{"formula": "TaN", "sg": "I41md", "xc": "r²SCAN", "harmonic average of the effective mass of holes over crystal directions [m0]": 0.189}
{"formula": "barium monoferrite (BaFe2S4)", "sg": "I4/m", "case": "ε_biax = +2.4% in the (001) plane, all other strains zero", "xc": "r²SCAN+rVV10", "harmonic average of the effective mass of holes over crystal directions [m0]": 2.246, "maximum spin magnetic moment on a single atom [Bohr magnetons]": 3.273}
{"formula": "Al1 Ba1 H1 Si1", "sg": "P3m1", "case": "ε_biax = +1% in the (0001) plane, all other strains zero", "xc": "rSCAN", "harmonic average of the effective mass of holes over crystal directions [m0]": 0.722}
{"formula": "ordered W0.75Mo0.25Se1.5Te0.5", "sg": "Pm", "case": "(001)-plane biaxial strain: -1.6%", "xc": "PBE", "remark": "doubtful", "harmonic average of the effective mass of holes over crystal directions [m0]": 1.111}
{"formula": "beta-SbO2", "sg": "C2/c", "xc": "GLLB-SC", "harmonic average of the effective mass of holes over crystal directions [m0]": 1.673}
{"formula": "Bi1 Li1 O6 Sn2", "sg": "R3", "case": "4 GPa", "xc": "PBE", "harmonic average of the effective mass of holes over crystal directions [m0]": 1.581}
{"formula": "diamond (C)", "case": "(001)-plane biaxial strain: -1%", "xc": "PBE", "harmonic average of the effective mass of holes over crystal directions [m0]": 0.341, "strain energy Es [meV atom⁻¹]": 4.313, "mean biaxial stress (tension positive) [GPa]": -11.90, "measured": "C (diamond, Fd-3m): hole mass 1.1 m_e (single crystal, effective mass from Hall data, natural p-type, Hall measurements)"}
{"formula": "As2 Ga2 In1 P1", "sg": "Imm2", "xc": "PBEsol", "remark": "doubtful: the gap is so narrow that the bands may be inverted", "harmonic average of the effective mass of holes over crystal directions [m0]": 0.061}